Calculated properties

compound & symmetry & method & electronic DOS at the Fermi energy [per eV per atom] \\
\hline
Ni5P2 & P63cm & DFT (r2SCAN) & 0.38 \\
Ti$_{5}$AlPb$_{2}$ & I4/mcm, no. 140 & DFT (r2SCAN) & 0.80 \\
BaLaPt$_{8}$B$_{2}$ & P6/mmm, no. 191 & DFT (r2SCAN) & 0.28 \\
Zn$_{2}$GaTe$_{4}$ & I$\bar{4}$2m, no. 121 & r2SCAN+rVV10 & 0.54 \\